Computed values

LuGaO3 in R-3 / r²SCAN / volume 11.5 Å³/atom
TiN2 in I4/mmm, tetragonal / r²SCAN / magnetic moment 0.00 μB/atom
ZnIn2Ga2As4Te (11-23) surface in R3m, rhombohedral / r2SCAN+rVV10 / surface energy 0.74 J/m2
AgGaTe2 in Pna21, orthorhombic, temperature: 300 / r²SCAN / lattice thermal conductivity along c at 300 K by the Boltzmann equation in r2SCAN 1.63 W/(m K) [lab value: AgGaTe2 (chalcopyrite, I-42d): thermal conductivity 1 W/(m K) (300 K)]
HgCdSi2As4 in I-4 / r2SCAN with spin-orbit coupling / overall share of the valence edge's spins on one axis in r2SCAN 50 % / spin splitting at the conduction edge in r2SCAN 0.000 meV / linear coefficient of the conduction edge's spin splitting in r2SCAN 0.20 eV Å / share of Rashba's pattern in the conduction edge's spins in r2SCAN 0.00 % / share of the conduction edge's spins on one axis in r2SCAN 50 % / overall share of the conduction edge's spins on one axis in r2SCAN 50 %
BaZn3O4 in Cmcm, orthorhombic / r²SCAN / volume 12.8 Å³/atom
TiTc3 in Fm-3m / r²SCAN / density 9.77 g/cm³ / energy above competing phases 56 meV/atom / cohesive energy 6.13 eV/atom / states at Fermi level 0.70 per eV per atom
ordered Mg0.5Cd0.5P2 in Pc, monoclinic / r²SCAN / theoretical least direct gap 1.90 eV
AgTe5 in Cmcm, orthorhombic / r2SCAN+rVV10 / volume 29.5 Å³/atom
ordered Mg0.5Zn0.5Sb2 in Pc, monoclinic / r²SCAN / magnetic moment 0.00 μB/atom
Ca3Pd3Al in Cmcm / r²SCAN / shear modulus 24.6 GPa / Young's modulus 65.2 GPa
Bi4As4O11S in P-1 / r2SCAN+D4 / shear modulus 24 GPa / Young's modulus 57 GPa